Computed values

HfGePbO6 [P2] was studied in DFT-PBEsol, where its mass per unit volume equals 4.675 g/cm^3, its ⟨d_NN⟩ equals 1.836 angstrom, its a equals 5.830 angstrom, its unit-cell parameter b equals 6.474 angstrom, its lattice parameter c equals 5.925 angstrom and its conventional unit cell angle β equals 118.3 deg.

niobium monoarsenide [P6_3/mmc] was studied in DFT-PBEsol, where its mass per unit volume equals 8.149 g/cm^3, its ⟨d_NN⟩ equals 2.612 angstrom, its a equals 3.358 angstrom, its lattice parameter c equals 7.004 angstrom and its average distance from the As site to its 6 nearest neighbors equals 2.612 angstrom. Experiment gives NbAs (tetragonal, I41md) a density of 7.93 g/cm³.

Within DFT (r2SCAN), H1 Mn1 O2 [Cmcm] is found to have a mass per unit volume of 4.187 g/cm^3, a ⟨d_NN⟩ of 1.582 angstrom, an a of 3.103 angstrom, a unit-cell parameter b of 11.73 angstrom, a lattice parameter c of 3.832 angstrom and an average distance from the Mn site to its 6 nearest neighbors of 2.026 angstrom. Experimentally, H1 Mn1 O2 (manganite (γ), P21/c) has a density of 4.3 g/cm³.

ZnSnAs2 [P-4m2] was studied in DFT-PBE, where its mass per unit volume equals 5.294 g/cm^3, its ⟨d_NN⟩ equals 2.531 angstrom, its a equals 4.215 angstrom, its lattice parameter c equals 5.897 angstrom and its minimum nearest-neighbour distance for Sn equals 2.662 angstrom. Experimentally, ZnSnAs2 (chalcopyrite, I-42d) has a density of 5.53 g/cm³ (pycnometric).

O4 Ru1 Sr1 Zn1 [I4mm] was studied in DFT-PBEsol, where its mass per unit volume equals 6.066 g/cm^3, its ⟨d_NN⟩ equals 1.960 angstrom, its a equals 3.767 angstrom, its lattice parameter c equals 12.27 angstrom and its first-shell ⟨d⟩ at the Zn site equals 1.901 angstrom.

Bi2 C1 Ca3 Ti1 [P-6m2] was studied in DFT-PBE, where its mass per unit volume equals 5.414 g/cm^3, its ⟨d_NN⟩ equals 2.756 angstrom, its a equals 3.733 angstrom, its lattice parameter c equals 15.20 angstrom and its average distance from the Bi site to its 6 nearest neighbors equals 3.316 angstrom.

Within rev-vdW-DF2, Cu1 Ni1 O4 [Amm2] is found to have a mass per unit volume of 5.606 g/cm^3, a ⟨d_NN⟩ of 1.898 angstrom, an a of 3.941 angstrom, a unit-cell parameter b of 2.834 angstrom, a lattice parameter c of 9.878 angstrom and an average distance from the Ni site to its 6 nearest neighbors of 1.926 angstrom.

Within DFT-PBEsol, As1 Br1 Hg1 Pb1 [R3m] is found to have a mass per unit volume of 6.617 g/cm^3, a ⟨d_NN⟩ of 2.660 angstrom, an a of 4.230 angstrom, a lattice parameter c of 27.33 angstrom and an average distance from the Pb site to its 3 nearest neighbors of 2.770 angstrom.

Within DFT-PBEsol, Mg1 Mn1 O3 [I4/mcm] is found to have a mass per unit volume of 4.511 g/cm^3, a ⟨d_NN⟩ of 1.913 angstrom, an a of 5.100 angstrom, a lattice parameter c of 7.203 angstrom and an average distance from the Mg site to its 12 nearest neighbors of 2.572 angstrom.

Ag1 H4 O4 Sb1 [P2/m] was studied in PBE+D3(BJ), where its mass per unit volume equals 4.561 g/cm^3, its ⟨d_NN⟩ equals 1.259 angstrom, its a equals 4.534 angstrom, its unit-cell parameter b equals 3.676 angstrom, its lattice parameter c equals 6.502 angstrom and its conventional unit cell angle β equals 90.63 deg.

Ta1 W2 [I4/mmm] was studied in DFT-PBE, where its mass per unit volume equals 18.14 g/cm^3, its ⟨d_NN⟩ equals 2.770 angstrom, its a equals 3.216 angstrom, its lattice parameter c equals 9.714 angstrom and its average distance from the Ta site to its 14 nearest neighbors equals 2.983 angstrom.

Within DFT-PBEsol, Pb1 Si1 Ti2 [P-6m2] is found to have a mass per unit volume of 7.154 g/cm^3, a ⟨d_NN⟩ of 2.616 angstrom, an a of 3.472 angstrom, a lattice parameter c of 7.359 angstrom and an average distance from the Pb site to its 6 nearest neighbors of 2.967 angstrom.

ordered Hf0.5Zr0.5S2 [Pc] was studied in DFT-PBE, where its mass per unit volume equals 5.491 g/cm^3, its ⟨d_NN⟩ equals 2.533 angstrom, its a equals 6.091 angstrom, its unit-cell parameter b equals 6.407 angstrom, its lattice parameter c equals 6.167 angstrom and its conventional unit cell angle β equals 90.35 deg.

B1 In1 N2 [P-6m2] was studied in rVV10, where its mass per unit volume equals 4.112 g/cm^3, its ⟨d_NN⟩ equals 1.884 angstrom, its a equals 3.263 angstrom, its lattice parameter c equals 6.729 angstrom and its average distance from the In site to its 3 nearest neighbors equals 1.884 angstrom.

Within DFT-PBEsol, Mg5CdO6 [Cmmm] is found to have a mass per unit volume of 4.497 g/cm^3, a ⟨d_NN⟩ of 2.104 angstrom, an a of 4.347 angstrom, a unit-cell parameter b of 12.93 angstrom, a lattice parameter c of 4.336 angstrom and an average distance from the Cd site to its 6 nearest neighbors of 2.210 angstrom.

Within DFT-PBEsol, Cu1 Pb2 Se6 W1 [I4/m] is found to have a mass per unit volume of 8.179 g/cm^3, a ⟨d_NN⟩ of 2.578 angstrom, an a of 6.399 angstrom, a lattice parameter c of 11.26 angstrom and a first-shell ⟨d⟩ at the Se site of 2.454 angstrom.

K1 Na2 S3 [Amm2] was studied in DFT-PBE, where its mass per unit volume equals 1.939 g/cm^3, its ⟨d_NN⟩ equals 2.564 angstrom, its a equals 5.642 angstrom, its unit-cell parameter b equals 13.72 angstrom, its lattice parameter c equals 8.021 angstrom and its average distance from the K site to its 6 nearest neighbors equals 3.140 angstrom.

In1 Pt2 [Fd-3m] was studied in DFT-PBE, where its mass per unit volume equals 15.08 g/cm^3, its ⟨d_NN⟩ equals 2.854 angstrom, its a equals 7.634 angstrom and its average distance from the In site to its 16 nearest neighbors equals 3.200 angstrom.

Si1 V1 [Amm2] was studied in DFT-PBE, where its mass per unit volume equals 4.968 g/cm^3, its ⟨d_NN⟩ equals 2.531 angstrom, its a equals 3.882 angstrom, its unit-cell parameter b equals 3.003 angstrom, its lattice parameter c equals 4.532 angstrom and its minimum nearest-neighbour distance for V equals 2.531 angstrom.

Within DFT-PBE, O5 Rb2 Zr2 [P4/mmm] is found to have a mass per unit volume of 4.669 g/cm^3, a ⟨d_NN⟩ of 2.256 angstrom, an a of 4.097 angstrom, a lattice parameter c of 9.185 angstrom and an average distance from the Zr site to its 5 nearest neighbors of 2.077 angstrom.

Within DFT-PBE, Ag3Cu3In2 [Pmm2] is found to have a mass per unit volume of 9.173 g/cm^3, a ⟨d_NN⟩ of 2.789 angstrom, an a of 4.587 angstrom, a unit-cell parameter b of 5.851 angstrom, a lattice parameter c of 5.017 angstrom and an average distance from the In site to its 12 nearest neighbors of 2.886 angstrom.

Within DFT-PBEsol, Al3 As1 P2 [P3m1] is found to have a mass per unit volume of 2.836 g/cm^3, a ⟨d_NN⟩ of 2.382 angstrom, an a of 3.917 angstrom, a lattice parameter c of 9.598 angstrom and an average distance from the Al site to its 4 nearest neighbors of 2.399 angstrom.

Within DFT-PBE, Fe1 Ir1 Mn6 N2 [Fm-3m] is found to have a mass per unit volume of 9.615 g/cm^3, a ⟨d_NN⟩ of 2.025 angstrom, an a of 7.479 angstrom and an average distance from the Fe site to its 12 nearest neighbors of 2.644 angstrom.

Within DFT-PBEsol, Nb1 O6 Pb2 Ru1 [I4/m] is found to have a mass per unit volume of 9.317 g/cm^3, a ⟨d_NN⟩ of 2.124 angstrom, an a of 5.608 angstrom, a lattice parameter c of 7.984 angstrom and an average distance from the Nb site to its 6 nearest neighbors of 1.988 angstrom.